Q: What does r2SCAN give for SrNi2Si (Pmmn)?
A: The minimum Ni–Si interatomic distance is 2.32 angstrom and the minimum Sr–Ni interatomic distance is 3.00 angstrom.

Task: estimate the r2SCAN result for Ho<sub>4</sub>Ni<sub>13</sub>C<sub>4</sub> (Cmmm).
Answer: minimum C–C interatomic distance 1.36 angstrom, minimum Ni–C interatomic distance 1.86 angstrom, minimum Ni–Ni interatomic distance 2.38 angstrom and minimum Ho–Ni interatomic distance 2.61 angstrom

Task: estimate the r2SCAN+rVV10 result for PbSn<sub>5</sub>Cl<sub>12</sub> (C2/m).
Answer: average Bader charge of Pb 1.34 e, average Bader charge of Sn 1.35 e and average Bader charge of Cl -0.67 e

Q: What does r2SCAN shifted to the HSE06 gap give for NbO<sub>2</sub>F (Amm2)?
A: The static index of refraction (electronic only) is 2.06, the ε<sub>∞</sub> is 4.26, the real part of the complex refractive index at 589 nm is 2.16, the birefringence in the long-wavelength limit is 0.357, the Δn(589 nm) is 0.425 and the Abbe number (ν<sub>d</sub>) is 14.

Q: What does r2SCAN give for NaEuFeH<sub>6</sub> (F-43m)?
A: The electron density-of-states effective mass is 33 m₀, the conduction band effective density of states N<sub>c</sub> at 300 K is 4.8e+21 cm⁻³, the energy of the next same-spin conduction band above the lowest conduction band is 1.00 eV and the valence-band separation E<sub>v1</sub> − E<sub>v2</sub> within the VBM spin channel is 0.00 eV.

Task: estimate the r2SCAN result for NiPdPtZn (I-4m2).
Answer: total magnetic moment per atom 0.33 μB per atom

Q: What does r2SCAN+rVV10 shifted to the HSE06 gap give for Ba<sub>2</sub>MnPuS<sub>5</sub> (Cmc2<sub>1</sub>)?
A: The calculated absorption onset energy minus bandgap is 0.05 eV, the direct-transition absorption onset at α = 10 × 10⁴ cm⁻¹ is 1.70 eV, the optical absorption coefficient for vertical transitions at a wavelength of 589 nm is 3.9 per μm and the ideal PCE at 0.5 μm absorber thickness (direct transitions only) is 31.2 %.

Task: estimate the r2SCAN+rVV10 result for C<sub>14</sub>H<sub>14</sub>N<sub>4</sub>S<sub>4</sub> (C2/c).
Answer: E_above_hull 251 meV atom⁻¹, E<sub>coh</sub> per atom 4.74 eV atom⁻¹ and density 1.54 g/cc

Q: What does r2SCAN give for Hf<sub>3</sub>Rh<sub>4</sub>As<sub>4</sub> (Pm)?
A: The intraband plasma frequency is 2.06 eV, the rms Fermi velocity ⟨v_F²⟩^(1/2) is 2.00 ×10⁵ m/s, the ρ<sub>0λ</sub> product is 26.1 ×10⁻¹⁶ Ω m², the minimum plasma energy ħω_p is 1.61 eV, the Drude plasma energy (maximum over directions) is 2.62 eV and the ρλ product along the best axis is 18.2 ×10⁻¹⁶ Ω m².

Task: estimate the r2SCAN result for Hf<sub>5</sub>FeRu<sub>4</sub> (P4/mmm).
Answer: average Bader charge of Hf 1.52 e, average Bader charge of Fe -1.24 e and average Bader charge of Ru -1.59 e

Task: estimate the r2SCAN result for La<sub>8</sub>InGa<sub>2</sub> (Immm).
Answer: avg. Bader vol. (La) 30.0 Å^3, avg. Bader vol. (In) 39.6 Å^3 and avg. Bader vol. (Ga) 32.5 Å^3

Task: estimate the r2SCAN+U result for SrAg3Mn4O12 (Im-3).
Answer: average Bader charge of Ag 1.20 e, average Bader charge of Sr 1.62 e, average Bader charge of Mn 1.90 e and average Bader charge of O -1.07 e